Simulation summary

Zr4CO3 (space group Pm-3m); r2SCAN meta-GGA (remark: doubtful: the cell and its end members may not have kept one structure); energy relative to the composition-weighted average of ZrC and ZrO in their Fm-3m forms -97.56 meV/atom